Computed values

At the DFT (r2SCAN) level, tetragonal Zr₂GaSb₃ (P4̄m2) shows an atomic volume of 22.6 Å3/atom.

At the r2SCAN+rVV10 level, monoclinic Sr₃P₂ (tristrontium diphosphide) (C2/m) shows an atomic volume of 32.2 Å3/atom.

According to B3LYP, tetragonal CuAlGeSe₄ (I4̄) has an atomic volume of 25.1 Å3/atom.

At the DFT (r2SCAN) level, monoclinic YSc₃O₆ (P2₁/m) shows an atomic volume of 11.5 Å3/atom.

At the DFT (r2SCAN) level, monoclinic Y₅HfN₄ (C2/m) shows an atomic volume of 17.3 Å3/atom.

At the DFT (r2SCAN) level, triclinic Y₁₇Zr₆VO₃₆ (P1) shows an atomic volume of 14.3 Å3/atom.

According to DFT (r2SCAN), LaRhCu (Pnma) has an atomic volume of 19.5 Å3/atom.

At the DFT (r2SCAN) level, Cu16MnFe7Sn8Se32 (I-42m) shows an atomic volume of 23.1 Å3/atom.

At the DFT (r2SCAN) level, Ti5VFe4 (P4/mmm) shows an atomic volume of 13.3 Å3/atom.

At the hybrid DFT (HSE06) level, trigonal SrMg₂(PO₄)₂ (P3̄) shows an atomic volume of 14.4 Å3/atom.

At the DFT (r2SCAN) level, orthorhombic NbTe₅ (Cmcm) shows an atomic volume of 34.4 Å3/atom.

At the r2SCAN+rVV10 level, Ba16TiSn7S32 (P1) shows an atomic volume of 28.6 Å3/atom.